Simulation summary

Formula	Symmetry	Case	Method	Remark	Result
hydroxylated α-Al2O3(0001), with 15.3 bridging OH per nm²	-	C atom (in C4H10AlO2; bonded to H, O and 2 C) of the adsorbed product of the step O-AlMe(OiPr)* + H2O2 → O-Al(OMe)(OiPr)* + H2O (earlier: AlMe2(OiPr) monomer binds at O-H and loses Me as CH4), coverage 0.73 per nm²	r²SCAN ΔSCF on r²SCAN+rVV10 geometries	not checked against measurements; the product may have lower forms	core-level C 1s binding-energy shift (relative to C bonded to H, O and 2 C in gaseous AlMe2(OiPr)) -1.81 eV; initial-state part of the C 1s shift (relative to C bonded to H, O and 2 C in gaseous AlMe2(OiPr)) -1.06 eV; final-state (screening) part of the C 1s shift (relative to C bonded to H, O and 2 C in gaseous AlMe2(OiPr)) -0.75 eV
monoclinic HfO2	P21/c	pair made of a La-on-Hf substitution and a Sn-on-Hf substitution (La(Hf)–Sn(Hf)), most favourable atomic arrangement for each defect charge	HSE06	the pair may not be bound; not checked against measurements	change in formation energy at a hydrostatic volume change of -1.5% (charge -3, Fermi level at the valence band top) 656 meV; change in formation energy at a hydrostatic volume change of +1.5% (charge -3, Fermi level at the valence band top) -636 meV; change in formation energy at -2% biaxial strain in the (001) plane (charge -3, Fermi level at the valence band top) 887 meV; change in formation energy at +2% biaxial strain in the (001) plane (charge -3, Fermi level at the valence band top) -938 meV; change in formation energy at -1% strain under uniaxial stress along [100] (charge -3, Fermi level at the valence band top) 285 meV; change in formation energy at +1% strain under uniaxial stress along [100] (charge -3, Fermi level at the valence band top) -296 meV
otherwise uncovered (110) surface of InAs	-	reaction SH* → S* + H* (decomposition of an adsorbed fragment; the group's H moves to a surface As atom that is three or more bonds from its site, and its S atom bonds to a surface In atom that is two bonds from its site) at two bonded surface atoms (In-SH and As-H), 1.57 nm² surface cell	transition-state theory on r²SCAN+rVV10	this method missed its lab check on barriers	log10 of the rate constant of crossing the barrier in s⁻¹ (400 °C) 4.8; log10 of the rate constant of crossing the barrier in s⁻¹ (550 °C) 6.0; log10 of the rate constant of crossing the barrier in s⁻¹ (700 °C) 6.8
ZrO2(-111) (monoclinic, hydroxylated, bridging OH at 4.5 nm⁻²)	-	Mo atom (bonded to O and 4 Cl, and to 2 O of the surface) of intact adsorbed MoOCl4, adsorption density 0.75 nm⁻²	HSE06 ΔSCF on r²SCAN+rVV10 geometries	not checked against measurements; a bond of the surface opens; less sure, as electrons probably drifted into a level that the hole pulls down; less sure for a transition metal in a compound	core-level Mo 3d5/2 binding-energy shift (relative to Mo bonded to O and 4 Cl in gaseous MoOCl4) -2.48 eV
ordered Hf0.5Zr0.5O2	Pc	C-on-O substitution (C(O)), O position, neighbour shell 2 Hf + 2 Zr averaging 2.19 Å, spin moment 0 μB at q = +4, 1 μB at q = +3, metastable at q = +4	DD-r²SCAN	it has rearranged away from the named sites; such values missed their lab check	vertical emission energy if radiative (electron capture at charge +4) 2.04 eV; vertical photoionization energy (electron release from charge +3) 5.09 eV
GaEt3 adsorbed on fluorinated bixbyite Y2O3(111), with 3.1 bridging F per nm²	-	intact molecule, surface coverage 0.52 nm^-2	rev-vdW-DF2//r²SCAN+rVV10	not checked against measurements	adsorption energy (negative if bound) -1.54 eV
the reaction MoO(acac)2(OH)* + H* → MoO(acac)2* + H2O* on Mo(111)	-	acac: acetylacetonate	harmonic transition-state theory on r²SCAN+rVV10//rev-vdW-DF2	the same calculation in rev-vdW-DF2 missed its lab check on barriers; the barrier may be far too high, as the path may not begin at the reactant's lowest pose; only an estimate, as no saddle converged	log10 of the backward rate constant in s⁻¹ (300 °C, per site at unit coverages) -2.1
elementary step Al(CH3)I* → AlI* + CH3* on the Al-terminated D0₂₃-ZrAl3(110) slab	-	-	harmonic transition-state theory on RPBE//rev-vdW-DF2	-	log10 of the forward rate constant in s⁻¹ (200 °C) 8.1; log10 of the forward rate constant in s⁻¹ (300 °C) 8.8; log10 of the forward rate constant in s⁻¹ (400 °C) 9.3; log10 of the backward rate constant in s⁻¹ (300 °C, per site at unit coverages) 11.0